Relaxed structures from a DFT study of a free-standing 0.94 nm diameter [100] nanowire of Cu3Al (Pmmn); with the a axis shorter than b, 24 atoms per repeat

They can include metastable forms, forms that only their symmetry keeps from distorting, and reference structures, such as a clean host or a free molecule. Many lattices were held, and may come from another functional.

A wire (6 Al and 18 Cu atoms), relaxed in PBEsol:
24
Lattice="4.1885 0 0 0 18.9 0 0 -9.45 16.3679" pbc="T F F"
Al 2.094 4.018 4.356
Cu 0 5.419 4.395
Cu 0 3.192 5.517
Cu 2.094 6.23 5.505
Cu 2.094 1.834 5.692
Cu 0 7.563 5.733
Al 0 1.103 6.861
Cu 2.094 3.985 6.932
Al 0 5.441 6.875
Cu 2.094 8.206 6.953
Cu 2.094 1.707 8.15
Cu 0 3.306 8.175
Cu 2.094 6.144 8.193
Cu 0 7.743 8.218
Cu 0 1.244 9.415
Cu 0 5.465 9.436
Al 2.094 4.009 9.493
Al 2.094 8.347 9.507
Cu 2.094 1.887 10.635
Cu 0 7.616 10.676
Cu 0 3.22 10.863
Cu 2.094 6.258 10.851
Cu 2.094 4.031 11.973
Al 0 5.432 12.012

A wire (6 Al and 18 Cu atoms), relaxed in r2SCAN:
24
Lattice="4.1885 0 0 0 18.9 0 0 -9.45 16.3679" pbc="T F F"
Al 2.094 4.009 4.364
Cu 0 5.408 4.392
Cu 0 3.196 5.492
Cu 2.094 6.213 5.512
Cu 2.094 1.816 5.697
Cu 0 7.564 5.716
Al 0 1.133 6.856
Cu 2.094 3.973 6.935
Al 0 5.448 6.876
Cu 2.094 8.2 6.951
Cu 2.094 1.705 8.152
Cu 0 3.314 8.181
Cu 2.094 6.136 8.187
Cu 0 7.745 8.216
Cu 0 1.25 9.417
Cu 0 5.477 9.433
Al 2.094 4.002 9.492
Al 2.094 8.317 9.512
Cu 2.094 1.886 10.652
Cu 0 7.635 10.671
Cu 0 3.237 10.856
Cu 2.094 6.254 10.876
Cu 2.094 4.042 11.976
Al 0 5.441 12.004
